{"compound": "TiSi", "space_group": "Pnma", "system": "migration of the C interstitial, slowest axis ∥ [001]", "method": "PBEsol + harmonic transition-state theory on rescaled r2SCAN geometries and vibrations", "remark": "not checked against measurements; reaching this path from the most stable site may cost more", "log10 diffusivity (m²/s, T = 100 °C)": -30.4, "log10 diffusivity (m²/s, T = 400 °C)": -19.6, "log10 diffusivity (m²/s, T = 800 °C)": -14.6, "Arrhenius activation energy Ea of diffusion at 400 °C [eV]": 1.79, "common logarithm of the diffusion frequency factor D₀ in m²/s at 400 °C": -6.2}
{"compound": "bare W(100)", "system": "one impact of a neutral 8 eV He atom, incident along the normal, on a line that passes 1.86 Å from W at the top and 1.91 Å from W at the top, slab at 0 K, depths below the host's highest atom, negative above it", "method": "r2SCAN molecular dynamics", "remark": "one trajectory, not a mean", "projectile KE after 22.8 fs [eV]": 1.31, "projectile KE after 26.6 fs [eV]": 1.72, "projectile KE after 41.2 fs [eV]": 3.59, "projectile KE after 49.7 fs [eV]": 6.16, "projectile KE after 53.4 fs [eV]": 6.53, "projectile KE after 60.7 fs [eV]": 6.72}